First-principles data

formula; space group; system; functional; result
KSnFI2; P21/m; +1.5% biaxial strain in the (001) plane; r2SCAN+D3(BJ); volume 32.3 Å³ per atom
NaLi₂F₃; No. 71; -; RPA@r2SCAN; heat of formation -3.06 eV atom⁻¹